CoSi (Fm-3m, cubic) by PBE (remark: doubtful: it includes the strain energy of another functional's geometry) -> energy relative to the P213 phase 703.6 meV atom⁻¹